Computed values

## amorphous SiO$_{2}$ with 4.1 OH/nm², band of the antisymmetric C-H stretch of CH3 bonded to N (the higher in wavenumber of 2 such; 4 modes per cell) at the reacting site after the step O-H* + SiMe2(NMe2)2 → O-SiMe(NMe2)2* + CH4, 1.5 nm² cell
rev-vdW-DF2 results
remark: not checked against measurements; one small patch, and a learned potential made the glass; the product may have lower forms
IR intensity per cell with the field normal to the surface: 5.0 km/mol

## silicon (001) (clean, 2x1 reconstruction), band of the Si-H stretch of SiH bonded to three Si (one mode per cell) at the reacting site after the step SiH2Cl2(g) → SiHCl2* + H* (at the two atoms of one dimer (bare Si and bare Si)), 2.4 nm² cell
PBEsol results
remark: not checked against measurements; the product may have lower forms; rough, from few k-points
infrared intensity per cell, sum of the two in-plane polarizations: 6.9 km/mol